Computed values

cubic PdCo$_{2}$Te$_{4}$ [#227] / r2SCAN / imaginary dielectric function ε$_{2}$ (interband only) at 3 eV 14 / imaginary dielectric function ε$_{2}$ (interband only) at 5 eV 5.9
monoclinic Sr$_{2}$GeS$_{4}$ [#11] / GW (G₀W₀@r2SCAN) / calculated E$_{gap}$ 4.18 eV
monoclinic MoV$_{2}$ [#12] / r2SCAN / heat of formation -0.09 eV per atom
NbSeS [P-3m1] / r2SCAN+rVV10 / mean atoms-in-molecules (AIM) charge on Nb 1.63 e / mean atoms-in-molecules (AIM) charge on Se -0.74 e / mean atoms-in-molecules (AIM) charge on S -0.89 e
orthorhombic AuMg$_{2}$ [#62] / r2SCAN / absorption cross section per unit volume of a small sphere in water from 400 to 700 nm 16 μm²/μm³ / absorption cross section per unit volume of a small sphere in water from 700 to 1350 nm 2.2 μm²/μm³
BaNi2F6 [P-31m] / r2SCAN+U shifted to the HSE06 gap / energy at which direct absorption first reaches 1 per micrometre 6.36 eV / calculated E$_{onset}$ − E$_{g}$ 0.18 eV / energy at which direct absorption first reaches 10 per micrometre 8.34 eV / direct absorption coefficient at 589 nm 0.00 per μm / η$_{max}$ of an ideal 0.5 μm thick solar cell (direct transitions only) 0.0 %
rhombohedral Zn$_{4}$ScY$_{3}$ [#166] / r2SCAN / mean atoms-in-molecules (AIM) charge on Y 1.49 e / mean atoms-in-molecules (AIM) charge on Sc 1.43 e / mean atoms-in-molecules (AIM) charge on Zn -1.47 e
orthorhombic HfMnSb$_{2}$O$_{8}$ [#65] / r2SCAN+U shifted to the HSE06 gap / calculated E$_{onset}$ − E$_{g}$ 0.87 eV / energy at which direct absorption first reaches 10 per micrometre 4.25 eV / direct absorption coefficient at 589 nm 0.15 per μm / η$_{max}$ of an ideal 0.5 μm thick solar cell (direct transitions only) 9.6 %